First-principles data

α-Al2O3(0001) hydroxylated to 15.3 bridging OH/nm², reaction O-H* + SiMe2(OMe)2 → O-SiMe2(OMe)* + MeOH (first ligand exchange), A_cell = 1.37 nm² by r²SCAN+rVV10 => H-O distance at the transition state (a bond that the reaction forms) 1.76 Å, Si-O distance at the transition state (a bond that the reaction forms) 1.73 Å, O-H distance at the transition state (a bond that the reaction breaks) 0.98 Å, Si-O distance at the transition state (a bond that the reaction breaks) 1.84 Å, lower bound on the transition state's imaginary frequency 943 cm-1